Simulation summary

W2MoS6 (space group Cm), sheet, 2 layers
functional: HSE06@PBE
remark: doubtful
electron affinity: 3.77 eV

wurtzite GaP (space group P63mc), (11-20) surface, 3.8 Å film
functional: GGA-PBEsol
electron affinity: 3.89 eV
expt.: GaP (F-43m): electron affinity = 3.75 eV

GaInS₂ (space group No. 160), two-dimensional (2D) nanosheet, 3L
functional: HSE06@PBE
remark: doubtful
electron affinity: 4.92 eV

Sb₂S₂BrI, two-dimensional (2D) nanosheet
functional: GGA-PBE
electron affinity: 3.73 eV